Simulation summary

formula  case  functional  remark  result
Ga2O3 in the amorphous state  O atom (bonded to 3 Ga; 3.53 Å from the defect) at an O vacancy holding two H (charge 0; as two H on metals; the missing O was bonded to 3 Ga; nearest metals Ga at 1.8 Å, Ga at 1.8 Å, Ga at 2.5 Å, Ga at 3.1 Å and Ga at 3.5 Å)  r2SCAN meta-GGA  such values missed their lab check; a learned potential made the glass  electric quadrupole coupling constant C_Q of the O-17 nucleus 5.98 MHz; η (EFG) 0.20
In2O3 in the amorphous state  O atom (bonded to 3 In at 2.04 to 2.10 Å) (the highest in coupling of 3 such), quenched sample no. 1, free of defects  r2SCAN meta-GGA  such values missed their lab check; a learned potential made the glass  electric quadrupole coupling constant C_Q of the O-17 nucleus 4.96 MHz; η (EFG) 0.24
InGaZnO4 in the amorphous state  O atom (bonded to 3 In; to 3 In and 1 Zn without the defect; 3.89 Å from the defect) at interstitial H (charge -1; as a hydroxyl; nearest metals Zn at 2.4 Å, Zn at 2.5 Å, Ga at 2.5 Å, Ga at 2.5 Å and In at 2.8 Å)  r2SCAN meta-GGA  such values missed their lab check; a learned potential made the glass; metals trap two of the electrons, and in HSE06 such forms are almost never as stable as charge +1  electric quadrupole coupling constant C_Q of the O-17 nucleus 4.06 MHz; η (EFG) 0.43
amorphous 1:4:1 indium-gallium-zinc oxide  O atom (bonded to 2 In and 2 Ga at 1.89 to 2.21 Å), quenched sample no. 2, free of defects  r²SCAN with semicore states  such values missed their lab check; a learned potential made the glass  electric quadrupole coupling constant C_Q of the O-17 nucleus 2.05 MHz
amorphous 1:2:1 indium-gallium-zinc oxide  O atom (bonded to 2 Ga and 2 Zn; 2.39 Å from the defect) at an O vacancy holding one H (charge +1; as H on metal; the missing O was bonded to 1 In, 1 Ga and 1 Zn; nearest metals Ga at 1.8 Å, In at 2.1 Å, Zn at 2.5 Å, Ga at 2.8 Å and Zn at 3.4 Å)  LAK on r²SCAN geometries  such values missed their lab check; a learned potential made the glass  electric quadrupole coupling constant C_Q of the O-17 nucleus -3.03 MHz
indium gallium oxide (amorphous, 1 In per 1 Ga)  O atom (bonded to 3 In; 1.77 Å from the defect) at interstitial H (charge +1; as a hydroxyl; nearest metals Ga at 2.4 Å, In at 2.6 Å, In at 2.6 Å, In at 2.9 Å and In at 3.2 Å)  HSE06 on r²SCAN geometries  such values missed their lab check; a learned potential made the glass  electric quadrupole coupling constant C_Q of the O-17 nucleus 4.60 MHz
amorphous 1:3:2 indium-gallium-zinc oxide  O atom (bonded to 1 In and 2 Ga at 1.83 to 2.19 Å), quenched sample no. 4, free of defects  LAK on r²SCAN geometries  such values missed their lab check; a learned potential made the glass  electric quadrupole coupling constant C_Q of the O-17 nucleus 5.30 MHz
amorphous 10:1:1 indium-gallium-zinc oxide  O atom (bonded to 4 In; 3.52 Å from the defect) at an O vacancy (charge 0; the missing O was bonded to 4 In; nearest metals In at 1.9 Å, In at 2.1 Å, In at 2.3 Å, In at 2.3 Å and In at 3.4 Å)  HSE06 on r²SCAN geometries  such values missed their lab check; a learned potential made the glass; the sign means little, as η is near 1  electric quadrupole coupling constant C_Q of the O-17 nucleus -1.86 MHz
indium zinc oxide (amorphous, 1 In per 5 Zn)  O atom (bonded to 1 In and 4 Zn; 2.87 Å from the defect) at interstitial H (charge +1; as a hydroxyl; nearest metals Zn at 2.4 Å, Zn at 2.4 Å, Zn at 2.4 Å, Zn at 2.5 Å and Zn at 2.5 Å)  HSE06 on r²SCAN geometries  such values missed their lab check; a learned potential made the glass  electric quadrupole coupling constant C_Q of the O-17 nucleus -2.23 MHz
indium gallium oxide (amorphous, 2 In per 1 Ga)  O atom (bonded to 2 In and 1 Ga at 1.88 to 2.14 Å), quenched sample no. 1, free of defects  r²SCAN with semicore states  such values missed their lab check; a learned potential made the glass  electric quadrupole coupling constant C_Q of the O-17 nucleus 5.52 MHz
amorphous In-Ga-Zn oxide (In:Ga:Zn = 4:1:1)  O atom (bonded to 2 In and 1 Zn at 1.94 to 2.07 Å), defect-free, quenched sample 1  r²SCAN with semicore states  such values missed their lab check; a learned potential made the glass  electric quadrupole coupling constant C_Q of the O-17 nucleus 1.75 MHz
indium gallium oxide (amorphous, 3 In per 1 Ga)  O atom (bonded to 4 In; 2.88 Å from the defect) at an O vacancy holding one H (charge +1; as H on metal; the missing O was bonded to 3 In and 1 Ga; nearest metals Ga at 1.8 Å, In at 2.3 Å, In at 2.4 Å, In at 2.8 Å and In at 3.7 Å)  LAK on r²SCAN geometries  such values missed their lab check; a learned potential made the glass  electric quadrupole coupling constant C_Q of the O-17 nucleus -2.43 MHz
amorphous In-Zn oxide (In:Zn = 5:1)  O atom (of a hydroxyl; neighbours Zn at 2.03 Å (which has 5 O), In at 2.18 Å (6 O), In at 2.36 Å (6 O); H at 1.000 Å; 1.0 Å from the defect) at interstitial H (charge -1; as a hydroxyl; nearest metals Zn at 2.5 Å, In at 2.6 Å, In at 2.8 Å, In at 2.9 Å and In at 2.9 Å)  r2SCAN meta-GGA  such values missed their lab check; a learned potential made the glass; it may ionize in a larger cell; metals trap two of the electrons, and in HSE06 such forms are almost never as stable as charge +1; includes a lasting rearrangement of the glass  electric quadrupole coupling constant C_Q of the O-17 nucleus -3.67 MHz; η (EFG) 0.66
amorphous In-Ga-Zn oxide (In:Ga:Zn = 1:1:4)  O atom (bonded to 1 In, 1 Ga and 2 Zn at 1.84 to 2.24 Å), defect-free, quenched sample 2  r2SCAN meta-GGA  such values missed their lab check; a learned potential made the glass  electric quadrupole coupling constant C_Q of the O-17 nucleus 3.30 MHz; η (EFG) 0.77
amorphous 2:1:1 indium-gallium-zinc oxide  O atom (bonded to 2 In, 1 Ga and 1 Zn; 2.76 Å from the defect) at interstitial H (charge -1; as a hydroxyl; nearest metals In at 2.5 Å, Zn at 2.5 Å, In at 2.6 Å, In at 2.6 Å and Zn at 2.7 Å)  HSE06 on r²SCAN geometries  such values missed their lab check; a learned potential made the glass; metals trap two of the electrons, and in HSE06 such forms are almost never as stable as charge +1  electric quadrupole coupling constant C_Q of the O-17 nucleus 4.47 MHz
amorphous In-Ga oxide (In:Ga = 1:5)  O atom (bonded to 1 In and 3 Ga; 3.56 Å from the defect) at interstitial H (charge -1; as a hydroxyl; nearest metals Ga at 2.4 Å, Ga at 2.7 Å, In at 2.7 Å, Ga at 2.9 Å and Ga at 3.6 Å)  r2SCAN meta-GGA  such values missed their lab check; a learned potential made the glass; metals trap two of the electrons, and in HSE06 such forms are almost never as stable as charge +1; includes a lasting rearrangement of the glass  electric quadrupole coupling constant C_Q of the O-17 nucleus 1.74 MHz; η (EFG) 0.78